optB88-vdW gives orthorhombic ScAgZrS4 (Imma) a calculated maximum gap around the Fermi energy of 0.552 eV and a calculated E_gap (HOMO-LUMO) of 0.552 eV.

DFT (LDA) predicts that Sb substituting for Te (4-fold site) in TaTe2Br2 (C2/m) (1 in 16) has a calculated E_gap (HOMO-LUMO) of 0.000 eV.

DFT-PBEsol gives the trigonal U4ReOsAl6(10-10) surface (P-3m1) (d_slab = 4.5 Å) a DOS within ~0.2 eV of E_F of 1.586 states/eV per atom, a spin polarisation near the Fermi level of 29.50 % and a highest spin moment of any atom of 1.049 Bohr magnetons.

DFT (r2SCAN) predicts that monoclinic ordered Zn0.375Cd0.625S (Pm) has a cell volume per atom of 23.1 Å3/atom.

DFT-PBEsol predicts that monoclinic LiAg3Cu2P2S8 (C2) (remark: doubtful) has a hole eff. mass (directional harmonic avg.) of 1.114 m_e.

DFT-PBEsol gives the monoclinic Nb2O2F3(001) surface (C2/c) (d_slab = 13.4 Å) a calculated E_gap of 0.00 eV.

hybrid DFT (HSE06) gives the (11-20) surface of CaSnO3 (R-3) (11.0 Å film) an average distance from each atom to its closest neighbor of 2.073 Å, a height difference between the highest and lowest nuclei in the film of 10.10 Å and a shortest nearest-neighbor distance of 1.953 Å.

r²SCAN+rVV10 gives tetragonal Fe13Ir3 (P4/mmm) a DOS within ~0.4 eV of E_F of 0.528 states/eV per atom, a spin polarisation near the Fermi level of -29.73 % and a highest spin moment of any atom of 2.971 Bohr magnetons.

optB88-vdW gives Zr_{Hf} (site 1 of 3) in monoclinic Hf5C4N (C2/m) (substituted fraction x = 1/15) (remark: doubtful: it includes the strain energy of another functional's geometry) a substitution energy of 0.12 eV.

vdW-DF3-opt2 predicts that neutral H_{i} in cubic Mo3Ni2N (P4132) (24-atom cell, μ_i = μ_i(pure element)) (remark: doubtful: it includes the strain energy of another functional's geometry) has a formation enthalpy of 0.16 eV.

DFT-PBEsol predicts that neutral Va_{Cu} (next to 4 Cu and 4 Pt) in orthorhombic Ba2Pt5Cu5 (Pmmm) (24-atom supercell) has a DOS within ~0.4 eV of E_F of 0.449 states/eV per atom.

DFT-PBEsol predicts that monoclinic Cd2Hg2S3Se (Pm) has a cell volume per atom of 26.0 Å3/atom.

hybrid DFT (HSE06) gives neutral Ca_{Sr} in hexagonal Sr3Ca3As4P2 (P-62m) (36-atom supercell) a calculated maximum gap around the Fermi energy of 0.708 eV and a calculated E_gap (HOMO-LUMO) of 0.708 eV.

HSEsol gives the orthorhombic ErSeO3Cl(010) surface (Pnma) (d_slab = 10.4 Å) an electron affinity of 3.06 eV.

hybrid DFT (HSE06) gives Zr_{Ta} (site 3 of 4) in triclinic TaW (P-1) (substituted fraction x = 1/16) a DOS within ~0.4 eV of E_F of 0.605 states/eV per atom.

DFT (LDA) predicts that rhombohedral Cs3Rb2AuBi2 (R-3m) has a C33 of 42.01 GPa, a C44 of 3.38 GPa, a Voigt-Reuss-Hill Poisson ratio ν_VRH of 0.340, a speed of sound (longitudinal, polycrystalline) of 2.208 km/s, an aggregate shear-wave velocity V_S of 1.086 km/s and a Debye temperature (elastic) of 106.1 K.